the reaction Ru(acac)3(g) + 57/4 O2(g) → Ru(s) + 9 CO2(g) + 6 CO(g) + 21/2 H2O(g) (acac: acetylacetonate) was studied in rev-vdW-DF2 (remark: this method missed its lab check, putting depositions too far uphill), where its ΔEel for the reaction equals -51.83 eV, its thermodynamic driving force as ΔG of reaction at 200 °C, each gas at 1 bar equals -59.25 eV, its thermodynamic driving force as ΔG of reaction at 300 °C, each gas at 1 bar equals -60.75 eV and its thermodynamic driving force as ΔG of reaction at 400 °C, each gas at 1 bar equals -62.24 eV.

Within r2SCAN+rVV10//rev-vdW-DF2, the reaction 7/2 [AlH(CH3)2]2(g) + TiF4(g) → TiAl2(s) + 4 Al(CH3)2F(g) + AlH2(CH3)(g) + 5 CH4(g) (remark: this method missed its lab check, putting depositions too far uphill) is found to have a ΔEel for the reaction of -1.32 eV, a thermodynamic driving force as ΔG of reaction at 200 °C, each gas at 1 bar of -4.65 eV, a thermodynamic driving force as ΔG of reaction at 300 °C, each gas at 1 bar of -5.36 eV and a thermodynamic driving force as ΔG of reaction at 400 °C, each gas at 1 bar of -6.06 eV.

the reaction Rh(hfac)(CO)2(g) + 2 CH3CH2OH(g) → Rh(s) + 2 CH2CO(g) + 3/2 C2H2(g) + 4 CO(g) + 6 HF(g) (hfac: hexafluoroacetylacetonate) was studied in r2SCAN+rVV10//rev-vdW-DF2 (remark: this method missed its lab check, putting depositions too far uphill), where its ΔEel for the reaction equals 9.13 eV, its thermodynamic driving force as ΔG of reaction at 200 °C, each gas at 1 bar equals 0.50 eV, its thermodynamic driving force as ΔG of reaction at 300 °C, each gas at 1 bar equals -1.10 eV and its thermodynamic driving force as ΔG of reaction at 400 °C, each gas at 1 bar equals -2.71 eV.

Within optB88-vdW//rev-vdW-DF2, the overall reaction WCl6(g) + (7/2) SiH3N(CH3)2(g) = WSi2(s) + (3/2) SiCl4(g) + (7/2) HN(CH3)2(g) + (7/2) H2(g) (remark: this method missed its lab check, putting depositions too far uphill) is found to have a ΔEel for the reaction of -3.08 eV, a thermodynamic driving force as ΔG of reaction at 200 °C, each gas at 1 bar of -5.08 eV, a thermodynamic driving force as ΔG of reaction at 300 °C, each gas at 1 bar of -5.52 eV and a thermodynamic driving force as ΔG of reaction at 400 °C, each gas at 1 bar of -5.94 eV.

Within rev-vdW-DF2, the reaction 27/2 Mo3Si(s) + Mo((CH3)3CN)2(N(CH3)2)2(g) → 7/2 Mo5Si3(s) + Si3N4(s) + 12 Mo2C(s) + 15 H2(g) (remark: this method missed its lab check, putting depositions too far uphill) is found to have a ΔEel for the reaction of -3.85 eV, a thermodynamic driving force as ΔG of reaction at 200 °C, each gas at 1 bar of -14.81 eV, a thermodynamic driving force as ΔG of reaction at 300 °C, each gas at 1 bar of -16.38 eV and a thermodynamic driving force as ΔG of reaction at 400 °C, each gas at 1 bar of -17.98 eV.

the reaction TiBr4(g) + 13/3 Al(CH3)3(g) + 13/2 H2(g) → Al3Ti(s) + 4/3 AlBr3(g) + 13 CH4(g) was studied in rev-vdW-DF2 (remark: this method missed its lab check, putting depositions too far uphill), where its ΔEel for the reaction equals -9.42 eV, its thermodynamic driving force as ΔG of reaction at 200 °C, each gas at 1 bar equals -8.54 eV, its thermodynamic driving force as ΔG of reaction at 300 °C, each gas at 1 bar equals -8.58 eV and its thermodynamic driving force as ΔG of reaction at 400 °C, each gas at 1 bar equals -8.58 eV.

the reaction 3 [AlH(CH3)2]2(g) + 1/2 [ScBr3]2(g) → Al3Sc(s) + 3 Al(CH3)2Br(g) + 6 CH4(g) was studied in rev-vdW-DF2 (remark: this method missed its lab check, putting depositions too far uphill), where its ΔEel for the reaction equals -2.22 eV, its thermodynamic driving force as ΔG of reaction at 200 °C, each gas at 1 bar equals -5.00 eV, its thermodynamic driving force as ΔG of reaction at 300 °C, each gas at 1 bar equals -5.63 eV and its thermodynamic driving force as ΔG of reaction at 400 °C, each gas at 1 bar equals -6.24 eV.

the reaction NiCp(NO)(g) + Si2H6(g) → NiSi2(s) + 2 C2H2(g) + CO(g) + 2 H2(g) + NH3(g) was studied in r2SCAN+rVV10//rev-vdW-DF2 (remark: this method missed its lab check, putting depositions too far uphill), where its ΔEel for the reaction equals 0.94 eV, its thermodynamic driving force as ΔG of reaction at 200 °C, each gas at 1 bar equals -1.82 eV, its thermodynamic driving force as ΔG of reaction at 300 °C, each gas at 1 bar equals -2.37 eV and its thermodynamic driving force as ΔG of reaction at 400 °C, each gas at 1 bar equals -2.92 eV.

Within RPBE//rev-vdW-DF2, the reaction Pt(MeCp)(CH3)3(g) + SiH3N(CH3)2(g) → PtSi(s) + cyclo[C(CH2)CHCHCHCH](g) + CH3NCH2(g) + 3/2 C2H4(g) + 4 H2(g) (remark: this method missed its lab check, putting depositions too far uphill) is found to have a ΔEel for the reaction of 1.23 eV, a thermodynamic driving force as ΔG of reaction at 200 °C, each gas at 1 bar of -2.77 eV, a thermodynamic driving force as ΔG of reaction at 300 °C, each gas at 1 bar of -3.45 eV and a thermodynamic driving force as ΔG of reaction at 400 °C, each gas at 1 bar of -4.14 eV.

Within optB88-vdW//rev-vdW-DF2, the reaction Mo(C6H6)(CO)3(g) + 3/4 CH3CH2OH(g) → Mo(s) + 5/4 C6H6(g) + 3/4 CH3CHO(g) + 3/2 CO2(g) (remark: this method missed its lab check, putting depositions too far uphill) is found to have a ΔEel for the reaction of -0.61 eV, a thermodynamic driving force as ΔG of reaction at 200 °C, each gas at 1 bar of -1.68 eV, a thermodynamic driving force as ΔG of reaction at 300 °C, each gas at 1 bar of -1.89 eV and a thermodynamic driving force as ΔG of reaction at 400 °C, each gas at 1 bar of -2.10 eV.

the reaction RhH(PF3)4(g) + 1/3 Si3H8(g) → RhSi(s) + 4 PF3(g) + 11/6 H2(g) was studied in r2SCAN+rVV10//rev-vdW-DF2 (remark: this method missed its lab check, putting depositions too far uphill), where its ΔEel for the reaction equals 0.84 eV, its thermodynamic driving force as ΔG of reaction at 200 °C, each gas at 1 bar equals -2.45 eV, its thermodynamic driving force as ΔG of reaction at 300 °C, each gas at 1 bar equals -3.06 eV and its thermodynamic driving force as ΔG of reaction at 400 °C, each gas at 1 bar equals -3.67 eV.

the reaction 3 Ir(C2H4)2Cp(g) + 5/3 Si3H8(g) → Ir3Si5(s) + 3 CpH(g) + 6 C2H4(g) + 31/6 H2(g) was studied in r2SCAN+rVV10//rev-vdW-DF2 (remark: this method missed its lab check, putting depositions too far uphill), where its ΔEel for the reaction equals -6.30 eV, its thermodynamic driving force as ΔG of reaction at 200 °C, each gas at 1 bar equals -12.40 eV, its thermodynamic driving force as ΔG of reaction at 300 °C, each gas at 1 bar equals -13.59 eV and its thermodynamic driving force as ΔG of reaction at 400 °C, each gas at 1 bar equals -14.76 eV.

Within r2SCAN+rVV10//rev-vdW-DF2, the reaction Ir(EtCp)(cod)(g) + 81/2 N2O(g) → Ir(s) + 15 CO2(g) + 81/2 N2(g) + 21/2 H2O(g) (cod: 1,5-cyclooctadiene) (remark: this method missed its lab check, putting depositions too far uphill) is found to have a ΔEel for the reaction of -99.75 eV, a thermodynamic driving force as ΔG of reaction at 200 °C, each gas at 1 bar of -119.46 eV, a thermodynamic driving force as ΔG of reaction at 300 °C, each gas at 1 bar of -123.18 eV and a thermodynamic driving force as ΔG of reaction at 400 °C, each gas at 1 bar of -126.97 eV.

the reaction 4/3 Al(N(CH3)2)3(g) + 1/2 [RhCl(PF3)2]2(g) → RhAl(s) + 1/3 AlCl3(g) + 2 PF3(g) + 4 CH3NCH2(g) + 2 H2(g) was studied in r2SCAN+rVV10//rev-vdW-DF2 (remark: this method missed its lab check, putting depositions too far uphill), where its ΔEel for the reaction equals 4.61 eV, its thermodynamic driving force as ΔG of reaction at 200 °C, each gas at 1 bar equals -0.99 eV, its thermodynamic driving force as ΔG of reaction at 300 °C, each gas at 1 bar equals -1.98 eV and its thermodynamic driving force as ΔG of reaction at 400 °C, each gas at 1 bar equals -2.97 eV.

Within r2SCAN+rVV10//rev-vdW-DF2, the reaction MoH2Cp2(g) + 4 SiH3Cl(g) → MoSi2(s) + CpH(g) + 2 SiCl2(g) + 5/2 C2H2(g) + 13/2 H2(g) (remark: this method missed its lab check, putting depositions too far uphill) is found to have a ΔEel for the reaction of 7.35 eV, a thermodynamic driving force as ΔG of reaction at 200 °C, each gas at 1 bar of 2.34 eV, a thermodynamic driving force as ΔG of reaction at 300 °C, each gas at 1 bar of 1.40 eV and a thermodynamic driving force as ΔG of reaction at 400 °C, each gas at 1 bar of 0.45 eV.

the reaction Ti(CH3)2Cp2(g) + 2 SiCl4(g) + 8 H2(g) → TiSi2(s) + 6 C2H4(g) + 8 HCl(g) was studied in RPBE//rev-vdW-DF2 (remark: this method missed its lab check, putting depositions too far uphill), where its ΔEel for the reaction equals 5.16 eV, its thermodynamic driving force as ΔG of reaction at 200 °C, each gas at 1 bar equals 2.56 eV, its thermodynamic driving force as ΔG of reaction at 300 °C, each gas at 1 bar equals 1.92 eV and its thermodynamic driving force as ΔG of reaction at 400 °C, each gas at 1 bar equals 1.30 eV.